Simulation summary

Au3GaSn (P21/m), (010) surface, 8.4 Å film; r2SCAN-L (remark: doubtful: it includes the strain energy of another functional's geometry); surface energy 0.59 J/m2
(110)-oriented ZrMoO4 surface (I4_1/amd), 3.5 Å film; r2SCAN meta-GGA; surface energy 1.15 J/m2
(11-20)-oriented 4H hexagonal metallic silver surface, 4.3 Å film; SCC-DFTB (tight binding); surface energy 1.26 J/m2 [experiment: Ag (Fm-3m): mean surface energy = 1.14 J/m² (crystal-vapour)]
(001)-oriented Ni4CuSe8 surface (F-43m), 4.9 Å film; DFT (PBEsol); surface energy 0.34 J/m2
(010)-oriented Ba2Cu2BiS5 surface (C2/m), 6.0 Å film; r2SCAN meta-GGA; surface energy 0.66 J/m2
(311)-oriented alpha-elemental tantalum surface, 3.5 Å film; DFT-LDA (remark: doubtful: it includes the strain energy of another functional's geometry); surface energy 3.05 J/m2 [experiment: Ta (Im-3m): mean surface energy = 2.5 J/m² (at the melting point)]
MnCoNi2 (I4/mmm), (100) surface, 3.5 Å film; N12 (remark: doubtful: it includes the strain energy of another functional's geometry); surface energy 2.43 J/m2
(010)-oriented Mg2YAu surface (Cmcm), 15.2 Å film; HSE06 hybrid DFT (remark: doubtful: it includes the strain energy of another functional's geometry); surface energy 0.99 J/m2
(100)-oriented Sr2AlO4 surface (I4/mmm), 9.4 Å film; r2SCAN meta-GGA; surface energy 1.11 J/m2
Sr2Ru3O8 (C2/m), (110) surface, 10.8 Å film; DFT (PBEsol) (remark: doubtful); surface energy 0.81 J/m2
(100)-oriented potassium manganese trichloride surface (P4/mbm), 10.3 Å film; r2SCAN meta-GGA (remark: not the ground state); surface energy 0.23 J/m2
(010)-oriented Ba3NF3 surface (P2_1/m), 8.0 Å film; r2SCAN meta-GGA; surface energy 0.54 J/m2
(110)-oriented IrNiCuAl surface (F-43m), 8.2 Å film; HSE06 hybrid DFT (remark: doubtful: it includes the strain energy of another functional's geometry); surface energy 2.09 J/m2
(100)-oriented Ti2Co2Cu surface (P4/mbm), 10.0 Å film; r2SCAN+rVV10; surface energy 2.64 J/m2
(10-10)-oriented Ba2PdSn6 surface (P-3m1), 11.9 Å film; DFT (PBEsol); surface energy 0.43 J/m2
(010)-oriented K2BF6 surface (Cm), 10.4 Å film; r2SCAN meta-GGA; surface energy 0.16 J/m2
(100)-oriented PtPb2 surface (I4/mcm), 13.9 Å film; HSE06 hybrid DFT (remark: doubtful: it includes the strain energy of another functional's geometry); surface energy 0.38 J/m2
(11-20)-oriented AuIn2SnBi surface (P3m1), 4.5 Å film; r2SCAN+SOC (remark: doubtful: it includes the strain energy of another functional's geometry); surface energy 0.41 J/m2
(001)-oriented CaMg4Au2 surface (P4_2/mnm), 4.4 Å film; HSE06 hybrid DFT (remark: doubtful: it includes the strain energy of another functional's geometry); surface energy 0.85 J/m2
(100)-oriented TiTa2Nb2 surface (C2/m), 13.4 Å film; HSE06 hybrid DFT (remark: doubtful: it includes the strain energy of another functional's geometry); surface energy 2.85 J/m2
SrIrCuZn (R3m), (11-20) surface, 6.4 Å film; mBEEF (remark: doubtful: it includes the strain energy of another functional's geometry); surface energy 1.07 J/m2
(100)-oriented Y3Sc7 surface (C2/m), 8.3 Å film; r2SCAN+D3(BJ)-ATM (remark: doubtful: it includes the strain energy of another functional's geometry); surface energy 1.35 J/m2
(001)-oriented Ta6WMo5 surface (Immm), 6.8 Å film; PET-OMAD-S (machine-learned potential); surface energy 2.93 J/m2
(110)-oriented Mg3HfNi4 surface (P4/mmm), 10.9 Å film; HISS (remark: doubtful: it includes the strain energy of another functional's geometry); surface energy 1.40 J/m2
(110)-oriented Ge2SnTe4 surface (C2/m), 15.5 Å film; MS1 (remark: doubtful: it includes the strain energy of another functional's geometry); surface energy 0.19 J/m2
(100)-oriented LaRhAsF surface (P4/nmm), 12.0 Å film; HSE06 hybrid DFT (remark: doubtful: it includes the strain energy of another functional's geometry); surface energy 0.93 J/m2
(100)-oriented Hf2Mo3Si4 surface (P2_1/c), 12.5 Å film; WC (remark: doubtful: it includes the strain energy of another functional's geometry); surface energy 2.20 J/m2
(100)-oriented Cu2SiSeTe2 surface (Cmc2_1), 12.2 Å film; r2SCAN meta-GGA; surface energy 0.21 J/m2
(100)-oriented Ti2Ni2Al surface (P4/mbm), 6.7 Å film; HSE12s (remark: doubtful: it includes the strain energy of another functional's geometry); surface energy 2.49 J/m2
(110)-oriented LiBi3O4At2 surface (Amm2), 4.0 Å film; r2SCAN+D3(BJ); surface energy 0.53 J/m2
NiBiSe (P213), (001) surface, 12.3 Å film; r2SCAN meta-GGA; surface energy 0.50 J/m2
Pt8Al (I4/mmm), (100) surface, 16.5 Å film; PET-OMat-S (machine-learned potential); surface energy 1.93 J/m2